Calculated properties

| compound | symmetry | theory | result |
|---|---|---|---|
| SrAg4Ga | Cmmm | r²SCAN | strontium 4d density of states at the Fermi energy per eV per strontium atom 0.48; silver 4d density of states at the Fermi energy per eV per silver atom 0.051; gallium 4s density of states at the Fermi energy per eV per gallium atom 0.071; gallium 4p density of states at the Fermi energy per eV per gallium atom 0.66 |
| AsC4Zr6 | Cmcm | r²SCAN | zirconium 4d density of states at the Fermi energy per eV per zirconium atom 0.27; carbon 2p density of states at the Fermi energy per eV per carbon atom 0.046; arsenic 4s density of states at the Fermi energy per eV per arsenic atom 0.001; arsenic 4p density of states at the Fermi energy per eV per arsenic atom 0.029 |